First-principles data

Calculations on monoclinic copper germanium sulfide with r2SCAN+rVV10 yield an electron effective mass of 0.12 m_0.
Calculations on gamma-TaNO with DFT-PBEsol yield an electron effective mass of 1.17 m_0.
With rev-vdW-DF2, we obtain for Pb$_4$SSe$_3$ (space group Pmm2, no. 25) (remark: doubtful) an electron effective mass of 0.14 m_0.
Calculations on HfSi$_5$C$_6$ (space group P3m1, no. 156) with DFT-PBE yield an electron effective mass of 1.29 m_0.
With DFT (LDA), we obtain for AlSc$_6$InN$_8$ (space group C2/m, no. 12) an electron effective mass of 0.26 m_0.
With DFT-r2SCAN, we obtain for cubic rubidium hexafluorosilicate (ε_[001] = +1%, uniaxial) an electron effective mass of 0.54 m_0.
With DFT-PBE, we obtain for Ca$_2$ZrTiO$_6$ (space group P4mm, no. 99) (remark: doubtful) an electron effective mass of 0.88 m_0.
With DFT-PBEsol, we obtain for AgHgAsTe$_3$ (space group Cc, no. 9) (remark: doubtful) an electron effective mass of 0.19 m_0.
With DFT-r2SCAN, we obtain for YH$_2$Cl (space group P6/mmm, no. 191) an electron effective mass of 0.65 m_0.
Calculations on tungsten disulfide (space group P6$_3$/mmc, no. 194) (biaxially strained by +1.2% in the (0001) plane) with DFT-PBE yield an electron effective mass of 0.55 m_0.
Calculations on Cd$_2$Sc$_2$InGaO$_8$ (space group C2/m, no. 12) (biaxially strained by -3% in the (010) plane) with rev-vdW-DF2 yield an electron effective mass of 0.25 m_0.
With PBE+D3(BJ), we obtain for GeSi$_2$N$_4$ (space group Cc, no. 9) (ε_[001] = -3%, uniaxial) an electron effective mass of 0.51 m_0.
Calculations on Sr$_2$HfSnO$_6$ (space group I4/m, no. 87) with DFT-PBEsol yield an electron effective mass of 0.37 m_0.
With DFT (LDA), we obtain for niobium oxytrichloride (space group P4$_2$/mnm, no. 136) (pressure: 4.5 GPa) an electron effective mass of 0.90 m_0.
Calculations on TiSi$_6$C$_7$ (space group R3m, no. 160) (biaxially strained by -0.75% in the (0001) plane) with DFT-PBEsol yield an electron effective mass of 1.17 m_0.
With DFT-PBE, we obtain for YAlPAs (space group R3m, no. 160) an electron effective mass of 0.59 m_0.
With DFT-PBEsol, we obtain for Ba2ZrSnO6 (space group P4/mmm) (+2.4% biaxial strain in the (001) plane) an electron effective mass of 0.31 m_0.
With DFT-r2SCAN, we obtain for LaLuY2O6 (space group Pm) (-3% uniaxial strain along [010], other dimensions held) (remark: doubtful) an electron effective mass of 1.17 m_0.
With revPBE, we obtain for HfZr$_3$O$_8$ (space group P$\bar{4}$m2, no. 115) an electron effective mass of 0.88 m_0.
With r2SCAN+rVV10, we obtain for Mo$_4$SSe$_3$Te$_4$ (space group Pm, no. 6) (remark: doubtful) an electron effective mass of 0.70 m_0.
Calculations on Al4In7GaN12 (space group P3m1) with DFT-r2SCAN yield an electron effective mass of 0.12 m_0.
With DFT (LDA), we obtain for GaScO3 (space group R32) an electron effective mass of 0.45 m_0.
With DFT-PBEsol, we obtain for YIn$_2$GaO$_6$ (space group R3, no. 146) (keeping the ScIn$_2$GaO$_6$ lattice) an electron effective mass of 0.27 m_0.
With mBJ, we obtain for Pb2P2S7 (space group C2) (-0.5% uniaxial strain along [001]) (remark: doubtful) an electron effective mass of 0.77 m_0.